Calculated properties

Formula	System	Method	Result
the second transition state in the aqueous cleavage of the W-O bond of WO2(OH)-OWO2OH (a cluster model of WO3) by NH3	3 further explicit waters, etchant at 1 mol/L, a path on which the metal first binds the new group; at this point: W-O breaks	B3LYP-D4/C-PCM	distance between the central W and the leaving O 2.925 Å; imaginary frequency (absolute value) 57 cm-1
WCl₆ + H₂O₂ → W(OOH)Cl₅ + HCl (gas-phase protonolysis)	-	ωB97X-D3(BJ)	length of the newly formed W–O bond in the first product 1.84 Å; Mayer bond order (MBO) of the newly formed W–O bond in the first product 1.39; charge on W in the first product from Hirshfeld population analysis 0.60 e; r_H–Cl (new bond in product 2) 1.28 Å; Mayer bond index for the H-Cl bond formed in the second product 0.99
the intermediate in the aqueous cleavage of the W-O bond of WO2(OH)-OWO2OH (a cluster model of WO3) by NH2OH (by its O)	3 further explicit waters, etchant at 1 mol/L, a path on which the metal first binds the new group; at this point: with the bond whole and a new group other than water on the metal	B3LYP-D4/C-PCM	distance between the central W and the leaving O 1.922 Å
first transition state of W-O bond breaking in the wet etching of WO₃ by aqueous H₂PO₄⁻ (cluster model WO₂(OH)-OWO₂OH)	3 further explicit waters, etchant at 1 mol/L, a path on which the metal first binds the new group; at this point: W-O forms	B3LYP-D4/C-PCM	distance between the central W and the leaving O 1.839 Å; imaginary frequency (absolute value) 61 cm-1; incipient W–O bond length 3.085 Å; angle of the bond being formed to the leaving-group bond 75 °